Computed values

DFT-r2SCAN predicts that an O vacancy in amorphous InGaZnO4 (cooled at 270 K/ps) (Fermi level at the conduction band minimum, against ½O2) (remark: a learned potential made the glass; not checked against measurements; some of its traps are shallow in r2SCAN, and may ionise in a larger cell) has a standard deviation of the formation energy over sites, charge state 0 of 0.43 eV.

HSE06 (relaxed in HSE06) predicts that two H trapped at one O vacancy in amorphous In–Ga–Zn–O with an In:Ga:Zn cation ratio of 3:1:2 (E$_F$ at the CBM, chemical potentials referenced to ½O$_2$ and ½H$_2$) (remark: a learned potential made the glass; not checked against measurements) has a standard deviation of the formation energy over sites, charge state +2 of 0.46 eV and a standard deviation of the formation energy over sites, charge state 0 of 0.36 eV.

HSE06 (relaxed in HSE06) predicts that hydrogen interstitial (H_i) in a-In-Ga-Zn-O with In:Ga:Zn = 2:1:1 (Fermi energy at E$_C$, chemical potential set by ½H$_2$) (remark: a learned potential made the glass; not checked against measurements; some of its traps are shallow in r2SCAN, and may ionise in a larger cell) has a standard deviation of the formation energy over sites, charge state -1 of 0.44 eV.

HSE06 (relaxed in HSE06) gives Cl on O's site in amorphous In-Zn oxide (In:Zn = 5:1) (Fermi level at the conduction band minimum, against ½Cl2 and ½O2) (remark: a learned potential made the glass; not checked against measurements; the sites that gave a value needn't be typical; some sites trap no further electrons; some of its traps are shallow in r2SCAN, and may ionise in a larger cell) a standard deviation of the formation energy over sites, charge state -1 of 0.54 eV.

DFT-HSE06 gives chlorine substituting for oxygen in amorphous indium gallium zinc oxide (In:Ga:Zn = 1:2:1) (E$_F$ at the CBM, chemical potentials referenced to ½Cl$_2$ and ½O$_2$) (remark: a learned potential made the glass; not checked against measurements) a standard deviation of the formation energy over sites, charge state +1 of 0.54 eV.

HISS predicts that oxygen vacancy in amorphous indium–gallium–zinc oxide (In:Ga:Zn atomic ratio 1:3:6) (Fermi energy at E$_C$, chemical potential set by ½O$_2$) (remark: a learned potential made the glass; not checked against measurements) has a standard deviation of the formation energy over sites, charge state +2 of 0.78 eV.

HSE06 (relaxed in HSE06) predicts that oxygen vacancy in amorphous indium–gallium–zinc oxide (In:Ga:Zn atomic ratio 1:1:2) (Fermi energy at E$_C$, chemical potential set by ½O$_2$) (remark: a learned potential made the glass; not checked against measurements) has a standard deviation of the formation energy over sites, charge state +2 of 0.55 eV.

DFT-r2SCAN gives H_O in a-InZnO (In:Zn = 2:1) (E$_F$ at the CBM, chemical potentials referenced to ½O$_2$ and ½H$_2$) (remark: a learned potential made the glass; not checked against measurements) a standard deviation of the formation energy over sites, charge state +1 of 0.26 eV.

DD-PBE0 gives chlorine interstitial (Cl_i) in amorphous In-Zn oxide with In:Zn = 1:5 (Fermi energy at E$_C$, chemical potential set by ½Cl$_2$) (remark: a learned potential made the glass; not checked against measurements) a standard deviation of the formation energy over sites, charge state -1 of 0.34 eV.

DD-PBE0 predicts that Cl on O's site in amorphous In-Ga-Zn oxide (In:Ga:Zn = 5:1:3) (Fermi level at the conduction band minimum, against ½Cl2 and ½O2) (remark: a learned potential made the glass; not checked against measurements; some sites trap no further electrons) has a standard deviation of the formation energy over sites, charge state +1 of 0.82 eV.

DFT-r2SCAN gives hydrogen interstitial (H_i) in amorphous In-Zn oxide with In:Zn = 1:3 (Fermi energy at E$_C$, chemical potential set by ½H$_2$) (remark: a learned potential made the glass; not checked against measurements; some of its traps are shallow in r2SCAN, and may ionise in a larger cell) a standard deviation of the formation energy over sites, charge state -1 of 0.35 eV and a standard deviation of the formation energy over sites in charge state -1 (only hydride configurations counted for charge -1) of 0.22 eV.

HSE06 (relaxed in HSE06) predicts that fluorine substituting for oxygen in amorphous indium gallium zinc oxide (In:Ga:Zn = 3:2:1) (E$_F$ at the CBM, chemical potentials referenced to ½F$_2$ and ½O$_2$) (remark: a learned potential made the glass; not checked against measurements) has a standard deviation of the formation energy over sites, charge state +1 of 0.28 eV.